hybrid DFT (HSE06) run on hafnium zirconate (#4), Ca substitutional on Zr, an ordered alloy, with the pure elements as reservoirs (remark: a hybrid suits this metal reservoir poorly; not checked against measurements) finished: formation energy for EF in the middle of the band gap = 3.23 eV, most stable charge state with the Fermi level at midgap = -2 e, defect formation energy of the 0 charge state for EF at the valence band edge = 6.76 eV, defect formation energy of the -2 charge state for EF at the valence band edge = 8.97 eV
r²SCAN with HSE06 band edges run on normal spinel magnesium aluminium oxide, Mn substitutional on Al, with the pure elements as reservoirs (remark: not checked against measurements) finished: formation energy for EF in the middle of the band gap = 3.33 eV, most stable charge state with the Fermi level at midgap = 0.00 e